DFT results

tetragonal As2 K1 Mg4 P1 in P4/mmm, #123 | DFT-PBEsol | lowest zone-centre optic mode frequency (negative when imaginary): 47.81 cm^-1
Cr5Re2 in I4/mmm | PET-OMat-S (machine-learned potential) | lowest zone-centre optic mode frequency (negative when imaginary): 94.58 cm^-1
orthorhombic Co4 Ni1 Rh3 in Pmm2, #25 | SevenNet-0 (machine-learned potential) | lowest zone-centre optic mode frequency (negative when imaginary): 64.03 cm^-1
trigonal Au2 Ba3 P4 Zn2 in P3̄m1, #164 | MACE-MPA-0 (machine-learned potential) | lowest zone-centre optic mode frequency (negative when imaginary): 38.20 cm^-1
monoclinic Hf3 N7 Nb4 in C2/m, #12 | DFT-PBEsol | lowest zone-centre optic mode frequency (negative when imaginary): 80.45 cm^-1
tetragonal Cd1 Hg1 Se4 Zn2 in I4̄2m, #121 | PET-OMAD-S (machine-learned potential) | lowest zone-centre optic mode frequency (negative when imaginary): 41.06 cm^-1
YVNi2Sn2 in R3m | MACE-MPA-0 (machine-learned potential) | lowest zone-centre optic mode frequency (negative when imaginary): 75.45 cm^-1
LuIrAl in P-62m, -2.4% biaxial strain in the (0001) plane | DFT-PBEsol | lowest zone-centre optic mode frequency (negative when imaginary): 79.02 cm^-1